DFT results

Li4CuCl5 (P2/m) by r²SCAN => mean atomic volume 17.3 Å3/atom